{"compound": "Ag1 K1 Lu2 S4", "space_group": "R3m", "method": "DFT (r2SCAN)", "mh* along the heaviest direction [m_0]": 29.16, "hole density-of-states effective mass [m_0]": 2.05, "splitting between the top two valence bands at the VBM [eV]": 0.00, "minimum VB1–VB2 splitting over states near the VBM [eV]": 0.00}